Calculated properties

| Formula | Space group | Method | Remark | Average DOS within approximately ±0.4 eV of the Fermi level [states/eV per atom] |
|---|---|---|---|---|
| NbW2MoS8 | P3m1 | LDA | doubtful | 0.187 |